## AlB$_2$N$_2$P in I-4m2, uniaxially strained by -3% along [110]
PET-OMAD-S+D3(BJ) (machine-learned potential) results
volume: 9.1 Å^3/atom